{"formula": "tristrontium silicate", "sg": "#140", "case": "Pb dopant on a Sr site (Pb_Sr) (10-fold site), 1-in-12 replacement", "xc": "SCAN", "calculated largest Eg near the Fermi energy [eV]": 3.887, "calculated energy gap between occupied and unoccupied states [eV]": 3.887}
{"formula": "magnesium cadmium zinc sulfide Mg3CdZn2S6", "sg": "#160", "case": "neutral Zn vacancy (V_Zn) (site 2 of 2), calculated in a cell of 48 atoms", "xc": "r²SCAN", "calculated largest Eg near the Fermi energy [eV]": 2.125, "calculated energy gap between occupied and unoccupied states [eV]": 0.000}